Calculated properties

formula	space group	case	functional	remark	E_surf [J/m^2]
HgCdSeS	R3m, No. 160	(01-18) facet	DFT-r2SCAN	-	0.29
TlBiP2S6	P2_1, No. 4	(101) facet	r2SCAN+rVV10	-	0.27
Ti3Si2	P4/mbm, No. 127	(310) facet	DFT-r2SCAN	-	2.37
Ho4PdGa12	Im-3m	(211) surface	DFT-r2SCAN	-	1.25
zinc-blende MnTe	-	(100) facet	DFT-r2SCAN	may be polar	1.40
reidite (ZrSiO4)	I41/a	(001) surface	DFT-r2SCAN	-	1.15
telluronevskite (Bi3TeSe2)	P-3m1, No. 164	(0001) facet	r2SCAN+rVV10	-	0.16
Ti5NbFe4	R-3m, No. 166	(11-20) facet, no spin	DFT-r2SCAN	-	2.47
Ba(BrO3)2·H2O	C2/c, No. 15	(11-2) facet	DFT-r2SCAN	-	0.28
NiRh3Zn4	P4/mmm, No. 123	(001) facet, no spin	DFT-r2SCAN	-	2.02
Mg2FePtO6	R3	(10-14) surface	DFT-r2SCAN	-	1.30
Al2AsP	P-4m2, No. 115	(100) facet	r2SCAN+rVV10	-	1.07
Al4SiC4	Pnma, No. 62	(102) facet	DFT-r2SCAN	-	2.04
Ba(BrO3)2	Fdd2	(010) surface	DFT-r2SCAN	-	0.25
Sc4Ir3	R-3, No. 148	(10-11) facet	DFT-r2SCAN	-	1.58
Mg2TeSe	P-4m2, No. 115	(113) facet	DFT-r2SCAN	-	0.55
Cu2InSe2S	Cmc21	(010) surface	DFT-r2SCAN	-	0.41
ScGa7N8	Cm, No. 8	(023) facet	DFT-r2SCAN	-	1.79
MgSiAsP	I2_12_12_1, No. 24	(102) facet	DFT-r2SCAN	-	0.82
Nb5B6	Cmmm, No. 65	(010) facet	DFT-r2SCAN	-	3.37
Ga2Si2O7	C2/m, No. 12	(110) facet	DFT-r2SCAN	-	0.67
In2Te2S	Imm2, No. 44	(100) facet	r2SCAN+rVV10	-	0.45
AgBO2	Cc, No. 9	(100) facet	DFT-r2SCAN	-	0.41
ZrNiPb half-Heusler	-	(100) facet, no spin	DFT-r2SCAN	-	1.75